First-principles data

According to r2SCAN+rVV10, one H2O molecule in Nb₂O₅ with an amorphous structure (at one cell's bottleneck, centred 1.68 Å from the nearest atom of the undisturbed glass, closest contact H to O 1.69 Å) (remark: not checked against measurements; a learned potential made the glass; bonds of the glass change; for the intact gas, which may also react with the glass; what the saddle joins is unconfirmed; the barrier is only a lower bound for its path; one of the path's saddles is unconfirmed, so the barrier may be too low; a lower path may be missing; counted from a lower form of the glass) has a diffusion activation energy ED (maximum along the most favourable pathway through the glass, measured from the most stable site) of 1.78 eV.

According to TASK on r2SCAN geometries, R3m InGaZnO₄ with 11.1% of the Ga atoms replaced by Te (1.4×10²¹ cm⁻³) (crystal with Ga and Zn in separate layers, periodic array of neutral dopants, at the undoped r2SCAN lattice, site symmetry m, no spin-orbit coupling) (remark: not checked against measurements; another form is close in energy, and other methods may prefer it) has a calculated first moment of the majority-spin Te p-derived in-gap band, measured from the VBM of 1.72 eV, a calculated minimum energy of the majority-spin Te p impurity band in the band gap, measured from the valence-band edge of 1.67 eV, a calculated top of the majority-spin Te p impurity band in the band gap, measured from the valence band maximum of 1.75 eV, a filling fraction of the majority-spin Te p impurity level within the gap of 100 % and a fraction of the majority-spin Te p in-gap state localized on Te of 51 %.

According to r2SCAN+rVV10, sphalerite-type ZnO with Si occupying 2.08% of the cation sublattice and compensating vacancies occupying 2.08% of it (stress-free, one quasi-random Zn46SiO48 cell) (remark: not checked against measurements) has an E − Ewz of 19.3 meV per formula unit.

At the r2SCAN level, B at an interstitial site (Bᵢ) in quartz (silica) (space group P3₂21, #154) (net spin 1 μB at charge 0 and 0 μB at charge -1, in a metastable form at charge 0) (remark: one charge is never the lowest (negative U)) shows a ΔQ (0/-1) of 7.08 amu^½ Å and a max. atomic displacement, 0/-1 of 1.28 angstrom.